Calculated properties

Compound	Space group	Case	Method	Ordering energy by a learned potential, in cells that it relaxed and DFT didn't [meV per atom]
PdTi2V	P4/mmm	pair: Ti V	a learned potential, in random cells that it relaxed and DFT didn't	93